Simulation summary

GGA-PBEsol predicts that the band of the Si-O stretch of OH bonded to Si (mixed with the motion of the slab's own bonds; one mode per cell) at the reacting site before the step O-HfCl3* + H2S → O-HfCl2(SH)* + HCl (earlier: HfCl4 binds at O-H and loses Cl as HCl) on α-cristobalite SiO2(101) surface with 4.9 single silanol groups per nm² (in-plane cell area of 1.6 nm²) (remark: such values missed their lab check in r2SCAN+rVV10) has an ω_harm of 953 cm⁻¹.
rev-vdW-DF2 gives the band of the rock of CH2 bonded to two C (mixed with the bend of CH bonded to two C and Ru; the lower in wavenumber of 2 such; one mode per cell) at the reacting site after the step Ru(chd)(CO)3 → Ru(chd)(CO)2* + CO (chd = 1,3-cyclohexadiene) on β-Si3N4(0001) with 6.0 NH2/nm² and 6.0 NH/nm² (in-plane cell area of 1.5 nm²) (remark: such values missed their lab check in r2SCAN+rVV10; the product may have lower forms) an ω_harm of 787 cm⁻¹.
r²SCAN predicts that the Al–N complex (Al_Hf–N_O) in ferroelectric orthorhombic HfO2 (charge +1, at a 3-fold site of O, C1 symmetry, local vibrational mode: the only one, mainly a stretch of O-N) (remark: its lab check passed, but had no case like this) has a harmonic vibrational wavenumber of 919 cm⁻¹, a harmonic vibrational frequency with the defect's ¹⁴N replaced by ¹⁵N of 904 cm⁻¹ and a harmonic wavenumber after ¹⁶O → ¹⁸O isotopic substitution of one oxygen atom 1.43 Å from the defect's nitrogen of 894 cm⁻¹.
GGA-PBEsol predicts that the band of the umbrella of CH3 bonded to Ga (one mode per cell) at the reacting site after the step O-GaMe2* + H2O → O-GaMe(OH)* + CH4 (earlier: GaMe3 binds at O-H and loses Me as CH4) on a-InGaZnO4 with 6.9 surface OH sites per nm² (in-plane cell area of 1.2 nm²) (remark: such values missed their lab check in r2SCAN+rVV10; one small patch, and a learned potential made the glass; the product may have lower forms) has an ω_harm of 1169 cm⁻¹.
HSE06 at r2SCAN's lattice gives the C–vacancy complex (C_P–V_P) in In1 P1 (charge +2, Cs symmetry, local vibrational mode: the highest of 3, mainly a stretch of In-C) a vibrational wavenumber in the harmonic approximation using a cell with 64 sites and a single k point of 596 cm⁻¹.
GGA-PBEsol gives the band of the O-H stretch of hydrogen-bonded OH bonded to three Al (the higher in wavenumber of 2 such; one mode per cell) at the reacting site after the step O-H* + HfCl4 → O-HfCl3* + HCl on hydroxylated α-Al2O3(1-102), with 4.1 terminal OH and 4.1 bridging OH per nm² (1.2 nm² cell) (remark: such values missed their lab check in r2SCAN+rVV10; the product may have lower forms) an ω_harm of 2188 cm⁻¹.
GGA-PBEsol predicts that the band of the torsion of CH3 bonded to C (mixed with the motion of the slab's own bonds; one mode per cell) at the reacting site after the step N-H* + Hf(NEtMe)4 → N-Hf(NEtMe)3* + HNEtMe on Si(100)-(2×1), with one NH2 and one H on each dimer, and every NH2 on the same side of the row (1.2 nm² cell) (remark: the product may have lower forms; less sure, as it couples to atoms that were held) has an ω_harm of 292 cm⁻¹.
GGA-PBEsol gives the band of the skeletal bend at CH bonded to two C and Ru (the higher in wavenumber of 2 such; one mode per cell) at the reacting site after the step Ru(EtCp)2 → C14H17Ru* + H* (Ru(EtCp)2 dissociates at a C-H bond of an ethyl's CH3) on pristine Ir(111) slab (in-plane cell area of 1.0 nm²) (remark: such values missed their lab check in r2SCAN+rVV10; the product may have lower forms) an ω_harm of 887 cm⁻¹.
HSE06 at r2SCAN's lattice predicts that Ge on Zr's site next to N on O's site in monoclinic ZrO2 [P21/c] (charge +4, at a 3-fold site of O, C1 symmetry, local vibrational mode: the highest of 2, mainly a stretch of O-N) (remark: its lab check passed, but had no case like this) has a harmonic vibrational wavenumber of 1355 cm⁻¹.
rev-vdW-DF2 predicts that the band of the bend of CH bonded to two C and two Mo (mixed with the C-C stretch of CH bonded to two C and two Mo; C-C stretch of CH bonded to two C and Mo; the 5th highest in wavenumber of 7 such; one mode per cell) at the reacting site before the step C5H5* + H* → CpH (earlier: CpH dissociates at a bond to H) on bare Mo(110) (1.1 nm² cell) (remark: such values missed their lab check in r2SCAN+rVV10) has an ω_harm of 972 cm⁻¹.
RPBE at r2SCAN's lattice gives the S–N complex (S_N–N_i) in Al1 N1 (charge 0, Cs symmetry, local vibrational mode: the highest of 2, shared by the defect's S and N) (remark: may lie within the host's longitudinal optical band) a vibrational wavenumber in the harmonic approximation using a cell with 72 sites and a single k point of 904 cm⁻¹.
rev-vdW-DF2 gives the band of the symmetric Zn-F stretch of F bonded to three Zn (6 modes per cell) on fluorinated wurtzite ZnO(0001), with 5.6 bridging F per nm² (in-plane cell area of 1.1 nm²) (remark: such values missed their lab check in r2SCAN+rVV10; the slab has an unscreened polarization field; less sure, as it couples to atoms that were held) a harmonic vibrational frequency (intensity-weighted average) of 353 cm⁻¹.
rev-vdW-DF2 gives the band of the antisymmetric C-H stretch of CH3 bonded to Al and Ru (one mode per cell) at the reacting site after the step AlMe3 → AlMe2* + Me* on Ru(0001) with hcp-site O at one-quarter-monolayer coverage in a (2×2) arrangement (in-plane cell area of 1.0 nm²) (remark: such values missed their lab check in r2SCAN+rVV10; the product may have lower forms) an ω_harm of 2983 cm⁻¹.
PBEsol at r2SCAN's lattice predicts that C on Si's site next to Ga on Si's site in 4H-SiC [P63mc] (4H polytype, charge -1, Cs symmetry, local vibrational mode: the highest of 4, mostly of atoms other than the defect's C, in a phonon gap) (remark: its lab check passed, but had no case like this) has a harmonic vibrational wavenumber of 695 cm⁻¹.
PBEsol at r2SCAN's lattice predicts that B on Ga's site next to Sn on Ga's site in zinc-blende GaAs [F-43m] (charge +1, Cs symmetry, local vibrational mode: the highest of 3) has a vibrational wavenumber in the harmonic approximation using a cell with 64 sites and a single k point of 515 cm⁻¹.
r2SCAN+rVV10 predicts that the band of the bend of CH bonded to two C and Ru (mixed with the C-C stretch of CH bonded to two C and Ru; the highest in wavenumber of 6 such; 2 modes per cell) at the reacting site after the step RuCp2 → Ru(C5H5)* + C5H5* on pristine W(110) slab (in-plane cell area of 1.1 nm²) (remark: such values missed their lab check in r2SCAN+rVV10; the product may have lower forms) has a harmonic vibrational frequency (intensity-weighted average) of 1446 cm⁻¹ and a harmonic frequency with H replaced by D of 1330 cm⁻¹.